Calculated properties

TaWMo3N5 in P3m1, Cr substituting for W, 1 in 4
functional: HSE
remark: doubtful
net spin magnetic moment per cell: 2.21 μB